DFT results

Task: estimate the PET-OMAD-S (machine-learned potential) result for $\mathrm{Pb_{In}}$ in α′-Ag$_3$In in Pm$\bar{3}$m (1 in every 8 substituted).
Answer: substitution energy 0.65 eV

Q: What does PBE give for a neutral Sc vacancy (site 2 of 3) in Sc5In2N7 in C2/m (42-atom cell)?
A: The mean outward shift of the defect site's first shell of neighbours is 0.161 Å and the largest shift of a host atom is 0.167 Å.

Q: What does HSE03 give for $\mathrm{W_{Se}}$[0] (next to 3 Mo) in WMoS$_2$Se$_2$ in P3m1 (calculated in a cell of 24 atoms)?
A: The calculated gap between filled and empty levels is 0.338 eV, the net spin moment of the cell is 2 μB and the largest spin moment on one atom is 1.712 μB.

Q: What does PBE give for $\mathrm{Bi_{Si}}$ in β-SiC (1 in every 27 substituted) (remark: doubtful)?
A: The net spin moment of the cell is 0.280 μB and the largest spin moment on one atom is 0.004 μB.

Task: estimate the rigid-ion Morse (force field) result for the (001) surface of karrooite (MgTi2O5) in Cmcm (10.0 Å film).
Answer: surface energy 1.41 J/m²

Q: What does PBEsol give for a 2D sheet of InGaTe$_2$?
A: The lattice constant a is 4.163 Å, the lattice constant b is 7.205 Å, the mean distance to the nearest neighbour is 2.677 Å, the height between the outermost atoms is 5.281 Å and the mean distance from Te to its 3 nearest neighbours is 2.753 Å.

Q: What does AM05 give for the (10-10) surface of Mg2Sn in P-62m (14.6 Å film)?
A: The density of states within about 0.2 eV of the Fermi level is 0.452 states/eV per atom.

Task: estimate the r2SCAN result for a neutral C interstitial in A15 Ta3Ge in Pm-3n (32-atom cell).
Answer: density of states within about 0.4 eV of the Fermi level 0.644 states/eV per atom

Task: estimate the r2SCAN+rVV10 result for a 2D sheet of 2H-SnS$_2$ (1 monolayer).
Answer: electron affinity 5.18 eV
When SnS2 (P-3m1) is measured, the electron affinity is 4.16 eV (single crystal, 300 K, slight surface contamination, possible band bending, XPS and IPES).

Task: estimate the SCAN result for a neutral P vacancy in cristobalite-type BPO4 in I-4 (30-atom cell, from the pure elements) (remark: doubtful: it includes the strain energy of another functional's geometry).
Answer: formation energy 13.30 eV

Task: estimate the LAK result for $\mathrm{Au_{Pd}}$ in Sr$_2$PdO$_3$ in Immm (1 in every 5 substituted).
Answer: largest spin moment on one atom 0.306 μB

Q: What does PBEsol give for CoCu$_3$(111) in Pm$\bar{3}$m (4.1 Å thick layer)?
A: The mean distance to the nearest neighbour is 2.417 Å, the distance between the film's outermost nuclei is 2.115 Å and the shortest distance between two atoms is 2.417 Å.

Task: estimate the vdW-DF2 result for $\mathrm{N_{O}}$ (site 3 of 3) in GeSi$_3$O$_8$ in Cmmm (12.5% N doping).
Answer: calculated widest gap near the Fermi level 1.540 eV and calculated gap between filled and empty levels 0.923 eV

Task: estimate the r2SCAN result for $\mathrm{In_{Zn}}$ in Y$_2$PtZn in P4/mmm (1 in every 8 substituted).
Answer: substitution energy -0.34 eV

Q: What does WC give for Mo$_3$CrN$_4$ in P$\bar{6}$m2?
A: The density of states within about 0.4 eV of the Fermi level is 0.532 states/eV per atom.

Task: estimate the r2SCAN+D3(BJ) result for CdI2-type HfS$_2$.
Answer: lattice constant a 3.629 Å, lattice constant c 5.878 Å, density 6.008 g/cm³, mean distance to the nearest neighbour 2.540 Å and mean distance from Hf to its 6 nearest neighbours 2.540 Å
In the lab, HfS2 (P-3m1) shows a = 3.635 Å (CdI2 type) and a density of 6.03 g/cm³.

Task: estimate the r2SCAN result for BaSrRuO$_4$ in I4mm.
Answer: volume 14.3 Å³ per atom

Task: estimate the LDA result for Hf$_3$ZrN$_4$ in Pm$\bar{3}$m (remark: doubtful: it includes the strain energy of another functional's geometry).
Answer: energy of mixing from ZrN and HfN in the Fm-3m structure -0.568 meV/atom

Task: estimate the SCAN result for $\mathrm{H_{i}}$[0] in SnSiO$_4$ in C222$_1$ (24-atom supercell, elemental reference states) (remark: doubtful: it includes the strain energy of another functional's geometry).
Answer: formation energy 0.58 eV

Q: What does PBEsol give for wurtzite GeC?
A: The highest zone-centre vibration of the computed cell is 755.6 cm⁻¹.

Task: estimate the PET-MAD-S 1.6 (machine-learned potential) result for Ga substituting for Ge in Ru2GeSi in P4/mmm (1 in 8).
Answer: substitution energy -0.73 eV

Task: estimate the PBEsol result for $\mathrm{V_{In}}$[0] in spinel CdIn$_2$O$_4$ in Fd$\bar{3}$m (28-atom supercell, elemental reference states).
Answer: formation energy 8.83 eV

Q: What does vdW-DF-cx give for Sc$_2$GaAlN$_4$ in Cm?
A: The hole mass (harmonic mean over directions) is 0.426 m_e.

Task: estimate the SevenNet-l3i5 (machine-learned potential) result for GaSc$_3$O$_6$ in R3.
Answer: formation energy -3.07 eV per atom